Computed values

| Crystal | Symmetry | Case | Functional | Remark | Result |
|---|---|---|---|---|---|
| Ge₇C | C2/m | +2.25% (001) biaxial strain, out-of-plane dimension fixed | PBEsol | - | mean nearest-neighbour (NN) spacing 2.206 Å; shortest C nearest-neighbour distance 2.055 Å; longest C–neighbour distance in the first coordination sphere 2.131 Å |
| α-cristobalite silica | P4₁2₁2 | +2.4% axial strain along [100] at fixed cross-section | PBEsol | - | mean nearest-neighbour (NN) spacing 1.619 Å; shortest Si nearest-neighbour distance 1.619 Å; longest Si–neighbour distance in the first coordination sphere 1.621 Å |
| Ga₂Al₄PAs₅ | P3m1 | sheared by +3.6% between the [0001] and [11̄00] axes | PBEsol | - | mean nearest-neighbour (NN) spacing 2.426 Å; shortest P nearest-neighbour distance 2.381 Å; longest P–neighbour distance in the first coordination sphere 2.415 Å |
| SiC (silicon carbide) | I4̄m2 | +2% (001) biaxial strain, out-of-plane dimension fixed | PBEsol | - | mean nearest-neighbour (NN) spacing 1.837 Å; shortest C nearest-neighbour distance 1.744 Å; longest C–neighbour distance in the first coordination sphere 1.889 Å |
| ordered Ge₀.₂₅Si₀.₇₅C | Pmm2 | -3% (001) biaxial strain, out-of-plane dimension fixed | r²SCAN+rVV10 | - | mean nearest-neighbour (NN) spacing 1.845 Å; shortest C nearest-neighbour distance 1.522 Å; longest C–neighbour distance in the first coordination sphere 1.662 Å |
| ZrSiC₂ | P3m1 | at the lattice parameters of TiSiC₂ | PBEsol | - | mean nearest-neighbour (NN) spacing 1.908 Å; ⟨d⟩ from the Zr site to its 4 NNs 2.051 Å |
| CrGaS₂Cl₂ | - | two-dimensional (2D) nanosheet, at the lattice parameters of CrGaS₂Br₂ | PBEsol | - | mean nearest-neighbour (NN) spacing 2.393 Å; out-of-plane distance between the outermost atoms 5.299 Å; ⟨d⟩ from the Cl site to its 2 NNs 2.390 Å |
| TiZr₂SiO₈ | I4̄ | at the lattice parameters of HfZr₂SiO₈ | PBEsol | - | mean nearest-neighbour (NN) spacing 1.834 Å; ⟨d⟩ from the Ti site to its 4 NNs 1.863 Å |
| Be₃MgO₄ | I4̄2m | -1.5% (100) biaxial strain, out-of-plane dimension fixed | r2SCAN | - | mean nearest-neighbour (NN) spacing 1.676 Å; shortest O nearest-neighbour distance 1.637 Å; longest O–neighbour distance in the first coordination sphere 1.673 Å |
| corundum-type Ti2O3 | R-3c | +1.5% uniaxial strain along [0001], other dimensions held | PBEsol | - | mean nearest-neighbour (NN) spacing 2.011 Å; shortest O nearest-neighbour distance 2.011 Å; longest O–neighbour distance in the first coordination sphere 2.064 Å |
| GeSi₂ | P3m1 | at the lattice parameters of SnSi₂ | PBE | - | mean nearest-neighbour (NN) spacing 2.524 Å; ⟨d⟩ from the Ge site to its 4 NNs 2.554 Å |
| Ru5GeSi4 | R-3m | +1.2% shear strain between [1-100] and [11-20] | r2SCAN | - | mean nearest-neighbour (NN) spacing 2.508 Å; shortest Ge nearest-neighbour distance 2.546 Å; longest Ge–neighbour distance in the first coordination sphere 2.588 Å |
| HfV₃N₄ | Cmmm | at the lattice parameters of HfTi₃N₄ | PBE | doubtful | mean nearest-neighbour (NN) spacing 2.149 Å; ⟨d⟩ from the V site to its 6 NNs 2.155 Å |
| Au₃Ag₃Sn₂ | Pm | at the lattice parameters of Au₃Cu₃Sn₂ | PBE | - | mean nearest-neighbour (NN) spacing 2.804 Å; ⟨d⟩ from the Ag site to its 11 NNs 2.878 Å |
| Hf2MoN3 | P-3m1 | on the lattice of Ti2MoN3 | PBEsol | - | mean nearest-neighbour (NN) spacing 2.111 Å; ⟨d⟩ from the Hf site to its 6 NNs 2.126 Å |
| ordered Cd₀.₄Zn₀.₆O | Imm2 | at the lattice parameters of Mg₂Zn₃O₅ | PBE | - | mean nearest-neighbour (NN) spacing 1.956 Å; ⟨d⟩ from the Cd site to its 4 NNs 2.131 Å |